Relaxed structures from a DFT study of the reaction HCOOH* → CHOH* + O* on Rh(211) precovered with 2.8 CH2CHCH2 per nm²

They can include metastable forms and reference structures, such as a clean host or a free molecule. Learned potentials proposed many of the starting structures, and made any amorphous part.

A slab (C9H15Rh72), relaxed in rev-vdW-DF2 with the first 36 atoms held:
96
Lattice="10.4379 0 0 -2.0876 10.227 0 0 0 25" pbc="T T F"
Rh 9.394 0.852 6
Rh 7.307 2.557 6
Rh 5.219 4.261 6
Rh 3.131 5.966 6
Rh 1.044 7.67 6
Rh -1.044 9.375 6
Rh 3.479 0 6.778
Rh 1.392 1.704 6.778
Rh -0.696 3.409 6.778
Rh 7.654 5.114 6.778
Rh 5.567 6.818 6.778
Rh 3.479 8.523 6.778
Rh 5.915 0.852 7.556
Rh 3.827 2.557 7.556
Rh 1.74 4.261 7.556
Rh -0.348 5.966 7.556
Rh 8.002 7.67 7.556
Rh 5.915 9.375 7.556
Rh 0 0 8.334
Rh 8.35 1.704 8.334
Rh 6.263 3.409 8.334
Rh 4.175 5.114 8.334
Rh 2.088 6.818 8.334
Rh 0 8.523 8.334
Rh 2.436 0.852 9.112
Rh 0.348 2.557 9.112
Rh 8.698 4.261 9.112
Rh 6.611 5.966 9.112
Rh 4.523 7.67 9.112
Rh 2.436 9.375 9.112
Rh 6.959 0 9.89
Rh 4.871 1.704 9.89
Rh 2.783 3.409 9.89
Rh 0.696 5.114 9.89
Rh -1.392 6.818 9.89
Rh 6.959 8.523 9.89
Rh 5.212 4.245 10.65
Rh 3.124 5.963 10.645
Rh 1.04 7.666 10.646
Rh 9.384 0.844 10.658
Rh 7.301 2.539 10.661
Rh -1.054 9.363 10.654
Rh 1.356 1.693 11.438
Rh 9.735 3.395 11.428
Rh 7.649 5.083 11.421
Rh 5.554 6.798 11.398
Rh 3.465 8.513 11.395
Rh 1.375 10.211 11.408
Rh 5.926 0.846 12.245
Rh 3.832 2.56 12.186
Rh 1.755 4.245 12.193
Rh -0.352 5.957 12.173
Rh 8.001 7.675 12.174
Rh 5.91 9.384 12.191
Rh 8.35 1.685 13.002
Rh 6.258 3.404 13.009
Rh 4.179 5.121 13.013
Rh 2.085 6.811 13.039
Rh -0.005 8.512 13.036
Rh 8.344 10.205 13.023
Rh 2.435 0.831 13.691
Rh 6.615 5.96 13.69
Rh 4.507 7.636 13.676
Rh 2.4 9.348 13.697
Rh 0.352 2.524 13.824
Rh 8.669 4.241 13.786
Rh 0.691 5.144 14.411
Rh 9.024 6.804 14.405
Rh 4.837 1.687 14.457
Rh 2.791 3.446 14.469
Rh 6.912 8.466 14.461
Rh 4.809 10.118 14.521
H 7.874 2.732 15.812
C 8.541 3.601 15.803
H 9.832 1.146 15.873
C 0.072 2.001 15.872
C -0.496 3.302 15.97
H 5.85 3.525 16.101
H 3.936 5.114 16.195
H 1.041 1.819 16.344
C 5.204 2.657 16.281
H 0.135 4.105 16.396
C 3.255 4.271 16.356
H 8.167 4.464 16.368
C 3.814 2.968 16.515
H 4.042 8.399 16.51
C 6.77 8.839 16.51
C 4.313 9.46 16.506
C 5.686 9.812 16.566
H 8.03 0.609 16.866
H 5.653 1.901 16.936
H 2.353 4.519 16.923
H 6.524 7.843 16.91
H 7.748 9.2 16.854
H 3.558 10.117 16.941
H 3.212 2.206 17.021
